Computed values

formula	symmetry	case	functional	remark	classical barrier for hole capture at charge state -3 (configuration-coordinate diagram) [eV]
rutile O$_2$Ti	P4$_2$/mnm	$\mathrm{Ag_{Ti}}$, N↑ − N↓ equivalent to 1 μB at q = -2 and 0 μB at q = -3	HISS	depends on the cell's size; the host also self-traps holes; from an extrapolated curve; such barriers missed their lab check, and real ones can be far lower	1.04